First-principles data

PBE predicts that Ga$_{2}$Zr$_{4}$As$_{3}$S$_{3}$ [Cmm2] has a magnetic moment of 0.0 μB/atom.
PBE gives LiRu2Si [Fm-3m] a magnetic moment of 0.0 μB/atom.
r2SCAN+U gives FeVF6 [Imma] a magnetic moment of 0.0 μB/atom.
r²SCAN gives h-ZrRuP [P-62m] a magnetic moment of 0.0 μB/atom.